Formula  Space group  Method  Result
K$_2$MgP$_2$S$_6$  P2$_1$/c  r2SCAN+rVV10  average QTAIM atomic volume of K 21.9 Å³; average QTAIM atomic volume of Mg 5.9 Å³; average QTAIM atomic volume of P 10.8 Å³; average QTAIM atomic volume of S 32.6 Å³
Na$_3$InBr$_4$  P2/c  r2SCAN+rVV10  average QTAIM atomic volume of Na 9.9 Å³; average QTAIM atomic volume of In 29.6 Å³; average QTAIM atomic volume of Br 41.9 Å³
FeWO$_4$Cl  P4/nmm  r2SCAN+U+rVV10  average QTAIM atomic volume of Fe 8.2 Å³; average QTAIM atomic volume of W 11.1 Å³; average QTAIM atomic volume of O 16.5 Å³; average QTAIM atomic volume of Cl 29.3 Å³
MgTiRuRh  F-43m  r2SCAN meta-GGA  average QTAIM atomic volume of Mg 4.9 Å³; average QTAIM atomic volume of Ti 9.5 Å³; average QTAIM atomic volume of Ru 21.8 Å³; average QTAIM atomic volume of Rh 21.7 Å³
Ca3PtAu  P21/c  r2SCAN meta-GGA  average QTAIM atomic volume of Ca 16.0 Å³; average QTAIM atomic volume of Pt 41.4 Å³; average QTAIM atomic volume of Au 45.3 Å³
Ti$_2$Mn$_3$Sb$_2$  R3m  r2SCAN meta-GGA  average QTAIM atomic volume of Ti 12.7 Å³; average QTAIM atomic volume of Mn 14.5 Å³; average QTAIM atomic volume of Sb 27.2 Å³
K2BC3N3  Fdd2  r2SCAN meta-GGA  average QTAIM atomic volume of K 20.9 Å³; average QTAIM atomic volume of B 6.7 Å³; average QTAIM atomic volume of C 15.0 Å³; average QTAIM atomic volume of N 21.8 Å³
La2Ag4In5  Immm  r2SCAN meta-GGA  average QTAIM atomic volume of La 24.5 Å³; average QTAIM atomic volume of Ag 22.2 Å³; average QTAIM atomic volume of In 25.2 Å³
Co$_3$InGe$_2$  P6/mmm  r2SCAN meta-GGA  average QTAIM atomic volume of Co 12.1 Å³; average QTAIM atomic volume of In 19.6 Å³; average QTAIM atomic volume of Ge 16.0 Å³
V$_2$Pd$_8$Ga  C2/m  r2SCAN meta-GGA  average QTAIM atomic volume of V 10.2 Å³; average QTAIM atomic volume of Pd 16.1 Å³; average QTAIM atomic volume of Ga 12.2 Å³
Ca$_7$In$_3$N$_2$  Cmmm  r2SCAN meta-GGA  average QTAIM atomic volume of Ca 15.3 Å³; average QTAIM atomic volume of In 48.7 Å³; average QTAIM atomic volume of N 20.9 Å³
Hf$_6$FeGe$_2$  P$\bar{6}$2m  r2SCAN meta-GGA  average QTAIM atomic volume of Hf 16.9 Å³; average QTAIM atomic volume of Fe 21.0 Å³; average QTAIM atomic volume of Ge 24.6 Å³
LaYAsTe  R3m  r2SCAN+rVV10  average QTAIM atomic volume of La 23.6 Å³; average QTAIM atomic volume of Y 16.6 Å³; average QTAIM atomic volume of As 34.7 Å³; average QTAIM atomic volume of Te 41.1 Å³
Sc$_2$Ni$_2$In  Cmmm  r2SCAN meta-GGA  average QTAIM atomic volume of Sc 11.4 Å³; average QTAIM atomic volume of Ni 17.8 Å³; average QTAIM atomic volume of In 28.4 Å³
RuRh$_2$Al$_8$  Immm  r2SCAN meta-GGA  average QTAIM atomic volume of Ru 29.2 Å³; average QTAIM atomic volume of Rh 33.0 Å³; average QTAIM atomic volume of Al 8.3 Å³
SrY$_{12}$Ni$_6$  Im$\bar{3}$  r2SCAN meta-GGA  average QTAIM atomic volume of Y 25.2 Å³; average QTAIM atomic volume of Sr 26.9 Å³; average QTAIM atomic volume of Ni 28.2 Å³